Q: What does DD-PBE0 give for Cl on O's site in amorphous In-Ga-Zn oxide (In:Ga:Zn = 3:1:1) (at an O site originally bonded to Zn at 1.96 Å, Zn at 2.06 Å, In at 2.08 Å, Zn at 2.14 Å) (remark: a learned potential made the glass; not checked against measurements; one site in one model)?
A: The ΔE_rxn of O vacancy filling (½Cl2 reference, charge 0 → +1, E_F = E_C, negative when favored) is -1.66 eV and the ΔE_rxn of O vacancy filling (½Cl2 reference, charge +2 → +1, E_F = E_C, negative when favored) is -2.23 eV.

Q: What does HISS give for F on O's site in amorphous InGaZnO4 of low density (5.53 g/cm³) (at an O site originally bonded to Ga at 1.81 Å, Zn at 1.92 Å, In at 2.13 Å) (remark: a learned potential made the glass; not checked against measurements; one site in one model)?
A: The ΔE_rxn of O vacancy filling (½F2 reference, charge 0 → +1, E_F = E_C, negative when favored) is -3.86 eV and the ΔE_rxn of O vacancy filling (½F2 reference, charge +2 → +1, E_F = E_C, negative when favored) is -5.75 eV.

Task: estimate the DFT-r2SCAN result for the N_O defect in amorphous In2O3 (at an O site originally bonded to In at 2.02 Å, In at 2.10 Å, In at 2.16 Å) (remark: a learned potential made the glass; not checked against measurements, and a related check on crystals missed; one site in one model; in a larger cell the conduction band may take its electrons).
Answer: ΔE_rxn of O vacancy filling (½N2 reference, charge 0 → -1, E_F = E_C, negative when favored) 1.57 eV and ΔE_rxn of O vacancy filling (½N2 reference, charge +2 → -1, E_F = E_C, negative when favored) 2.76 eV

Q: What does DD-PBE0 give for nitrogen substituting for oxygen in amorphous indium gallium zinc oxide (In:Ga:Zn = 2:1:2) (at an O site originally bonded to Ga at 1.94 Å, Zn at 1.98 Å, Zn at 1.99 Å, In at 2.22 Å) (remark: a learned potential made the glass; not checked against measurements, and a related check on crystals missed; one site in one model)?
A: The ΔE_rxn of O vacancy filling (½N2 reference, charge 0 → -1, E_F = E_C, negative when favored) is -0.59 eV and the ΔE_rxn of O vacancy filling (½N2 reference, charge +2 → -1, E_F = E_C, negative when favored) is -1.44 eV.

Task: estimate the DD-PBE0 result for F on O's site in amorphous In-Ga-Zn oxide (In:Ga:Zn = 1:3:2) (at an O site originally bonded to Ga at 1.82 Å, Ga at 1.83 Å, Zn at 1.99 Å) (remark: a learned potential made the glass; not checked against measurements; one site in one model).
Answer: ΔE_rxn of O vacancy filling (½F2 reference, charge 0 → +1, E_F = E_C, negative when favored) -3.21 eV and ΔE_rxn of O vacancy filling (½F2 reference, charge +2 → +1, E_F = E_C, negative when favored) -5.98 eV

Task: estimate the DD-PBE0 result for N on O's site in amorphous In-Zn oxide (In:Zn = 1:5) (at an O site originally bonded to Zn at 1.98 Å, Zn at 2.01 Å, In at 2.16 Å, In at 2.23 Å) (remark: a learned potential made the glass; not checked against measurements, and a related check on crystals missed; one site in one model).
Answer: ΔE_rxn of O vacancy filling (½N2 reference, charge 0 → -1, E_F = E_C, negative when favored) 0.05 eV and ΔE_rxn of O vacancy filling (½N2 reference, charge +2 → -1, E_F = E_C, negative when favored) -0.68 eV

Q: What does HSE06 (relaxed in HSE06) give for chlorine substituting for oxygen in amorphous indium gallium zinc oxide (In:Ga:Zn = 3:2:1) (at an O site originally bonded to Ga at 1.86 Å, Ga at 1.95 Å, In at 2.15 Å) (remark: a learned potential made the glass; not checked against measurements; one site in one model; includes a lasting rearrangement of the glass)?
A: The ΔE_rxn of O vacancy filling (½Cl2 reference, charge 0 → +1, E_F = E_C, negative when favored) is -2.91 eV and the ΔE_rxn of O vacancy filling (½Cl2 reference, charge +2 → +1, E_F = E_C, negative when favored) is -2.38 eV.

Q: What does HSE06 (relaxed in HSE06) give for F on O's site in amorphous In-Zn oxide (In:Zn = 5:1) (at an O site originally bonded to In at 2.08 Å, In at 2.13 Å, In at 2.17 Å, In at 2.27 Å) (remark: a learned potential made the glass; not checked against measurements; one site in one model; includes a lasting rearrangement of the glass)?
A: The ΔE_rxn of O vacancy filling (½F2 reference, charge 0 → +1, E_F = E_C, negative when favored) is -4.83 eV and the ΔE_rxn of O vacancy filling (½F2 reference, charge +2 → +1, E_F = E_C, negative when favored) is -4.10 eV.

Task: estimate the HISS result for nitrogen substituting for oxygen in amorphous indium gallium zinc oxide (In:Ga:Zn = 1:1:4) (at an O site originally bonded to Ga at 1.84 Å, Ga at 1.88 Å, Zn at 2.02 Å, Zn at 2.25 Å) (remark: a learned potential made the glass; not checked against measurements, and a related check on crystals missed; one site in one model; includes a lasting rearrangement of the glass).
Answer: ΔE_rxn of O vacancy filling (½N2 reference, charge 0 → -1, E_F = E_C, negative when favored) -0.72 eV and ΔE_rxn of O vacancy filling (½N2 reference, charge +2 → -1, E_F = E_C, negative when favored) -1.39 eV

Q: What does DFT-HSE06 give for N on O's site in amorphous In-Ga-Zn oxide (In:Ga:Zn = 2:3:1) (mean over sites) (remark: a learned potential made the glass; not checked against measurements, and a related check on crystals missed; the sites that gave a value needn't be typical)?
A: The ΔE_rxn of O vacancy filling (½N2 reference, charge 0 → -1, E_F = E_C, negative when favored) is 0.11 eV and the ΔE_rxn of O vacancy filling (½N2 reference, charge +2 → -1, E_F = E_C, negative when favored) is -0.26 eV.

Task: estimate the HSE06 (relaxed in HSE06) result for nitrogen substituting for oxygen in amorphous indium zinc oxide with In:Zn = 2:1 (at an O site originally bonded to In at 2.11 Å, In at 2.14 Å, In at 2.16 Å, Zn at 2.39 Å) (remark: a learned potential made the glass; not checked against measurements, and a related check on crystals missed; one site in one model).
Answer: ΔE_rxn of O vacancy filling (½N2 reference, charge 0 → -1, E_F = E_C, negative when favored) 1.53 eV and ΔE_rxn of O vacancy filling (½N2 reference, charge +2 → -1, E_F = E_C, negative when favored) 3.37 eV

Task: estimate the DD-PBE0 result for F on O's site in amorphous In-Ga-Zn oxide (In:Ga:Zn = 4:1:1) (at an O site originally bonded to Ga at 1.85 Å, Ga at 1.87 Å, In at 2.13 Å) (remark: a learned potential made the glass; not checked against measurements; one site in one model).
Answer: ΔE_rxn of O vacancy filling (½F2 reference, charge 0 → +1, E_F = E_C, negative when favored) -4.19 eV and ΔE_rxn of O vacancy filling (½F2 reference, charge +2 → +1, E_F = E_C, negative when favored) -4.12 eV